We ran DFT-PBEsol on GaZn2Ti [P4/mmm] (constrained to the VZn2Ga lattice) and found that its in-plane ρ0 × λ (⊥ c) is 12.64 10⁻¹⁶ Ω m² and its ρλ along the c-axis is 17.01 10⁻¹⁶ Ω m².
We ran DFT-PBEsol on GaCuCaBa [R3m] and found that its in-plane ρ0 × λ (⊥ c) is 23.92 10⁻¹⁶ Ω m² and its ρλ along the c-axis is 26.75 10⁻¹⁶ Ω m².
When La2Mg3Ca [P4/mmm] is calculated with DFT-PBEsol, the in-plane ρ0 × λ (⊥ c) is 21.83 10⁻¹⁶ Ω m², the ρλ along the c-axis is 22.18 10⁻¹⁶ Ω m² and the νH is 0.254.
We ran DFT-r2SCAN on RuMoTaTi [P4mm] and found that its in-plane ρ0 × λ (⊥ c) is 7.783 10⁻¹⁶ Ω m² and its ρλ along the c-axis is 10.60 10⁻¹⁶ Ω m².
When Zn2AuMg [I4/mmm] is calculated with DFT-r2SCAN, the in-plane ρ0 × λ (⊥ c) is 12.04 10⁻¹⁶ Ω m² and the ρλ along the c-axis is 17.34 10⁻¹⁶ Ω m².
We ran DFT-r2SCAN on NiTa [P4/nmm] (constrained to the TaPd lattice) and found that its in-plane ρ0 × λ (⊥ c) is 9.991 10⁻¹⁶ Ω m² and its ρλ along the c-axis is 19.01 10⁻¹⁶ Ω m².
When Zr2CO [R-3m] (ε_[0001] = +0.5%, uniaxial) is calculated with DFT-PBEsol, the in-plane ρ0 × λ (⊥ c) is 9.017 10⁻¹⁶ Ω m², the ρλ along the c-axis is 23.77 10⁻¹⁶ Ω m², the energy difference ΔE with respect to the unstrained lattice is 0.207 meV per atom and the longitudinal stress in uniaxial tension (+) or compression (−) is 1.194 GPa.
When CuAgZr4 [I422] is calculated with DFT-PBEsol, the in-plane ρ0 × λ (⊥ c) is 11.36 10⁻¹⁶ Ω m², the ρλ along the c-axis is 10.20 10⁻¹⁶ Ω m², the νH is 0.455, the longitudinal sound speed in the polycrystalline material is 4.167 km s⁻¹, the vt (polycrystal) is 1.194 km s⁻¹ and the Debye temperature from elastic constants is 150.6 K.
We ran DFT-PBEsol on AlZnSr2 [R3m] and found that its in-plane ρ0 × λ (⊥ c) is 15.34 10⁻¹⁶ Ω m², its ρλ along the c-axis is 18.05 10⁻¹⁶ Ω m², its νH is 0.280, its longitudinal sound speed in the polycrystalline material is 3.240 km s⁻¹, its vt (polycrystal) is 1.792 km s⁻¹ and its Debye temperature from elastic constants is 182.7 K.
We ran DFT-r2SCAN on CaF2-type NiSi2 (+3.6% equibiaxial strain in (111)) and found that its in-plane ρ0 × λ (⊥ c) is 11.82 10⁻¹⁶ Ω m², its ρλ along the c-axis is 15.08 10⁻¹⁶ Ω m², its energy difference ΔE with respect to the unstrained lattice is 30.38 meV per atom and its mean in-plane stress (negative in compression) is 9.850 GPa.
When Zr3Si [I4/mmm] is calculated with DFT-PBEsol, the in-plane ρ0 × λ (⊥ c) is 9.989 10⁻¹⁶ Ω m² and the ρλ along the c-axis is 14.10 10⁻¹⁶ Ω m².
We ran DFT-r2SCAN on V3Zn [P4/mmm] (on the lattice of V3Al) and found that its in-plane ρ0 × λ (⊥ c) is 7.875 10⁻¹⁶ Ω m² and its ρλ along the c-axis is 13.31 10⁻¹⁶ Ω m².
We ran DFT-r2SCAN on NiZn2Ba [R-3m] and found that its in-plane ρ0 × λ (⊥ c) is 11.17 10⁻¹⁶ Ω m² and its ρλ along the c-axis is 35.88 10⁻¹⁶ Ω m².
We ran DFT-PBEsol on NiNbSi [P4/nmm] and found that its in-plane ρ0 × λ (⊥ c) is 14.43 10⁻¹⁶ Ω m², its ρλ along the c-axis is 6.474 10⁻¹⁶ Ω m², its νH is 0.281, its longitudinal sound speed in the polycrystalline material is 7.025 km s⁻¹, its vt (polycrystal) is 3.880 km s⁻¹ and its Debye temperature from elastic constants is 542.9 K.
When GaCuZr [P-6m2] is calculated with DFT-PBEsol, the in-plane ρ0 × λ (⊥ c) is 25.58 10⁻¹⁶ Ω m², the ρλ along the c-axis is 45.53 10⁻¹⁶ Ω m², the νH is 0.248, the longitudinal sound speed in the polycrystalline material is 5.623 km s⁻¹, the vt (polycrystal) is 3.256 km s⁻¹ and the Debye temperature from elastic constants is 425.7 K.
When AuBaSi2Ge [I4mm] is calculated with DFT-PBEsol, the in-plane ρ0 × λ (⊥ c) is 13.94 10⁻¹⁶ Ω m², the ρλ along the c-axis is 69.22 10⁻¹⁶ Ω m², the νH is 0.262, the longitudinal sound speed in the polycrystalline material is 4.327 km s⁻¹, the vt (polycrystal) is 2.457 km s⁻¹ and the Debye temperature from elastic constants is 295.8 K.
When CuIrNb2 [P4/mmm] (constrained to the Nb2IrPd lattice) is calculated with DFT-PBEsol, the in-plane ρ0 × λ (⊥ c) is 5.743 10⁻¹⁶ Ω m² and the ρλ along the c-axis is 10.56 10⁻¹⁶ Ω m².
When TaTiZnGa [I-4m2] (on the lattice of ZrTiZnGa) is calculated with DFT-r2SCAN, the in-plane ρ0 × λ (⊥ c) is 9.597 10⁻¹⁶ Ω m² and the ρλ along the c-axis is 26.36 10⁻¹⁶ Ω m².
When CuMo [P63/mmc] is calculated with DFT-PBEsol, the in-plane ρ0 × λ (⊥ c) is 8.602 10⁻¹⁶ Ω m² and the ρλ along the c-axis is 6.760 10⁻¹⁶ Ω m².
When WVTi [P3m1] is calculated with DFT-r2SCAN, the in-plane ρ0 × λ (⊥ c) is 8.940 10⁻¹⁶ Ω m² and the ρλ along the c-axis is 6.354 10⁻¹⁶ Ω m².
We ran WC on La2Sr [I4/mmm] and found that its in-plane ρ0 × λ (⊥ c) is 15.60 10⁻¹⁶ Ω m² and its ρλ along the c-axis is 46.43 10⁻¹⁶ Ω m².
When Pd3W [I4/mmm] is calculated with DFT-PBEsol, the in-plane ρ0 × λ (⊥ c) is 7.886 10⁻¹⁶ Ω m² and the ρλ along the c-axis is 24.31 10⁻¹⁶ Ω m².
When Ta3Sn [P4/mmm] is calculated with DFT-r2SCAN, the in-plane ρ0 × λ (⊥ c) is 13.48 10⁻¹⁶ Ω m² and the ρλ along the c-axis is 9.239 10⁻¹⁶ Ω m².
When WO2 [Fm-3m] (-0.5% equibiaxial strain in (001)) is calculated with DFT-r2SCAN, the in-plane ρ0 × λ (⊥ c) is 5.662 10⁻¹⁶ Ω m², the ρλ along the c-axis is 5.715 10⁻¹⁶ Ω m², the energy difference ΔE with respect to the unstrained lattice is -0.164 meV per atom and the mean in-plane stress (negative in compression) is 0.429 GPa.
We ran DFT-PBEsol on PdNbSi [P63/mmc] and found that its in-plane ρ0 × λ (⊥ c) is 17.77 10⁻¹⁶ Ω m², its ρλ along the c-axis is 14.19 10⁻¹⁶ Ω m², its νH is 0.343, its longitudinal sound speed in the polycrystalline material is 5.989 km s⁻¹, its vt (polycrystal) is 2.929 km s⁻¹ and its Debye temperature from elastic constants is 397.7 K.
When Zn2Au3Mo [P4/mmm] is calculated with DFT-PBEsol, the in-plane ρ0 × λ (⊥ c) is 7.771 10⁻¹⁶ Ω m², the ρλ along the c-axis is 20.68 10⁻¹⁶ Ω m², the νH is 0.372, the longitudinal sound speed in the polycrystalline material is 4.015 km s⁻¹, the vt (polycrystal) is 1.815 km s⁻¹ and the Debye temperature from elastic constants is 244.5 K.
When Ni2PtRhGe2 [P4mm] is calculated with DFT-PBEsol, the in-plane ρ0 × λ (⊥ c) is 16.34 10⁻¹⁶ Ω m², the ρλ along the c-axis is 15.83 10⁻¹⁶ Ω m², the νH is 0.373, the longitudinal sound speed in the polycrystalline material is 4.984 km s⁻¹, the vt (polycrystal) is 2.243 km s⁻¹ and the Debye temperature from elastic constants is 319.6 K.
When Zn2YBaGe2 [P-3m1] is calculated with DFT-PBEsol, the in-plane ρ0 × λ (⊥ c) is 13.85 10⁻¹⁶ Ω m², the νH is 0.227, the longitudinal sound speed in the polycrystalline material is 4.415 km s⁻¹, the vt (polycrystal) is 2.625 km s⁻¹ and the Debye temperature from elastic constants is 304.9 K.
When Al3CuAg2 [P3m1] is calculated with DFT-PBEsol, the in-plane ρ0 × λ (⊥ c) is 9.790 10⁻¹⁶ Ω m², the ρλ along the c-axis is 13.71 10⁻¹⁶ Ω m², the νH is 0.317, the longitudinal sound speed in the polycrystalline material is 5.105 km s⁻¹, the vt (polycrystal) is 2.643 km s⁻¹ and the Debye temperature from elastic constants is 354.6 K.
When TaV2 [P-3m1] is calculated with DFT-PBEsol, the in-plane ρ0 × λ (⊥ c) is 4.989 10⁻¹⁶ Ω m² and the ρλ along the c-axis is 4.342 10⁻¹⁶ Ω m².
We ran DFT-r2SCAN on V2GaN [R-3m] and found that its in-plane ρ0 × λ (⊥ c) is 7.442 10⁻¹⁶ Ω m² and its ρλ along the c-axis is 6.780 10⁻¹⁶ Ω m².
We ran DFT-r2SCAN on LaPdGaSn [R3m] and found that its in-plane ρ0 × λ (⊥ c) is 14.77 10⁻¹⁶ Ω m² and its ρλ along the c-axis is 24.75 10⁻¹⁶ Ω m².